Calculated properties

Cl_O in a-InGaZnO4 (cooling rate 270 K/ps), where the host O had bonds of 1.84, 2.05, 2.14 and 2.18 Å to Ga, Zn, In and Zn, respectively; HSE06 (relaxed in HSE06) (remark: a learned potential made the glass; not checked against measurements; one site in one model); reaction energy for filling the oxygen vacancy with ½Cl2 (charge state 0 → +1, Fermi level at the CBM, negative if favorable): -1.29 eV; reaction energy for filling the oxygen vacancy with ½Cl2 (charge state +2 → +1, Fermi level at the CBM, negative if favorable): -2.53 eV
gas-phase dissociative electron attachment e⁻ + CMe4 → CH2tBu⁻ + H, parent molecule: neopentane; ωB97M-V//ωB97X-D3(BJ) (remark: not checked against measurements); minimum energy thermochemically required for the reaction at 0 K: 4.23 eV
alpha-alumina, Cd atom occupying an Al lattice site, net magnetization 1 μB (q = 0), 0 μB (q = -1); HISS (remark: such values missed their lab check); 0 K emission peak width (FWHM) for capture of a CBM electron by the 0 charge state: 0.75 eV
bare Co(0001), HfCl4 adsorbed on a full inhibitor layer of acetic acid (bound by AcOH → C2H3O2* + ½ H2; 6.8 per nm²), 1.47 nm² cell, gas at 10 Pa; transition-state theory on optB88-vdW//r²SCAN+rVV10 (remark: not checked against measurements; with estimated vibrations); log10(equilibrium coverage) of the molecularly adsorbed species at 250 °C, as a fraction of sites and with reactions neglected: -9.1
Mn at the Σ11 (332)[1-10] symmetric tilt grain boundary in fcc Cu, one solute atom per 1.20 nm²; r²SCAN (remark: not checked against measurements); segregation energy to the free surface, referenced to a substitutional solute in bulk Cu, most favourable site on either fracture surface (negative favours segregation): -0.17 eV
vacuum-separated HfO2 (001) slab containing 6 cation planes and constructed from the non-centrosymmetric orthorhombic structure (space group Pca2_1), c as the polar axis, 1×2 slab, 1 O²⁻ removed from the negative side and placed on the positive side in each 52 Å² cell; r²SCAN+rVV10 (remark: not checked against measurements); interplanar spacing of cation planes 1 and 2, indexed from the surface the polarization points toward: 2.552 Å; interplanar spacing of cation planes 2 and 3, indexed from the surface the polarization points toward: 2.482 Å; interplanar spacing of cation planes 3 and 4, indexed from the surface the polarization points toward: 2.493 Å; interplanar spacing of cation planes 4 and 5, indexed from the surface the polarization points toward: 2.526 Å; interplanar spacing of cation planes 5 and 6, indexed from the surface the polarization points toward: 2.698 Å
reaction SiH2(NCO)⁺(g) → SiH2⁺(g) + NCO(g); ωB97M-V//ωB97X-D3(BJ) (remark: not checked against measurements); reaction energy for dissociation at 0 K: 5.47 eV
Ni2NbAl (Fm-3m), r2SCAN structure; LAK + Boltzmann transport with a constant relaxation time (remark: the same calculation in r2SCAN missed its lab check on Hall coefficients for a constant mean free path; the lattice has imaginary phonons at 295 K in one or more functionals); normal Hall coefficient at 295 K (low field, negative for n-type conduction): 1.49 ×10⁻¹⁰ m³/C
bulk crystalline HfF4 (C2/c), etch reaction HfF4(s) + 3 HCOOH(g) → HfF(HCOO)3(g) + 3 HF(g); RPBE//r²SCAN+rVV10 (remark: only r2SCAN+rVV10 has a lab check's verdict); ΔE_overall per atom removed: 1.67 eV
diamond cubic silicon, complex of a H interstitial defect and a Se substitutional, +1 charge state, C_3v configuration; HSE06 at r²SCAN's lattice; d(H–Si) at the defect (64-atom host supercell, 1 k-point): 1.526 Å
a-InGaZnO (In:Ga:Zn = 1:1:4), O atom (bonded to 1 Ga and 2 Zn; to 1 In, 1 Ga and 2 Zn without the defect; 2.67 Å from the defect) at an O vacancy holding one H (charge +1; as H on metal; the missing O was bonded to 1 In, 1 Ga and 1 Zn; nearest metals In at 1.8 Å, Zn at 2.5 Å, Ga at 2.6 Å, In at 3.2 Å and Zn at 3.4 Å); r²SCAN (remark: such values missed their lab check; a learned potential made the glass); ¹⁷O quadrupolar coupling constant C_Q: 5.08 MHz; asymmetry parameter of the nuclear quadrupole interaction: 0.40
electron-impact fragmentation of SiH2ClBr gas into the cation SiH2Br⁺ and the atomic anion Cl⁻; CCSD(T)//ωB97X-D3(BJ) (remark: not checked against measurements); minimum energy thermochemically required for the reaction at 0 K: 8.89 eV
tetragonal (P42/nmc) Hf0.5Zr0.5O2 with Y on 12.5% of the cation sites, Ce on 6.25% of the cation sites and compensating vacancies on 3.12% of the O sites, stress-free, one quasi-random Hf13Zr13Y4Ce2O62 cell; r²SCAN+rVV10 (remark: the tetragonal cell is distorted, and is tetragonal only on average; nearer to cubic than to tetragonal); cell volume per cation: 34.03 Å³
gas-phase dissociative ionization e⁻ + SnH2(thf) → SnH(thf)⁺ + H + 2 e⁻, thf: tetrahydrofuran; r²SCAN-D4//ωB97X-D3(BJ) (remark: not checked against measurements); minimum energy thermochemically required for the reaction at 0 K: 8.52 eV
TiSi2 (Fddd), free-standing 0.62 nm thick (010) film, with a the shortest axis and c the longest, 9 atomic layers, both faces Si-terminated and cut 0.72 Å above the next Ti layer; RPBE on rescaled r²SCAN geometries (remark: this method missed its lab check on elements' work functions); work function: 4.41 eV
Co-for-Si substitution at the (110) twin boundary of MnP-structure NiSi, GB solute coverage = 1.47 atoms nm⁻²; r²SCAN; minimum Co–Si separation: 2.32 Å; minimum Co–Ni separation: 2.43 Å; Bader charge of the Co solute: 0.09 e; expansion normal to the boundary relative to the clean boundary: -0.05 Å; magnetic moment at the Co solute site: 1.57 Bohr magnetons